First-principles data

Q: What does r²SCAN+rVV10 give for Pca2₁ ZrO2 with Sc on 3.12% and V on 3.12% of the cation sites (fully relaxed Zr30ScVO64 supercell, one special quasi-random structure)?
A: The average bond distance of V to its bonded neighbors is 1.845 angstrom.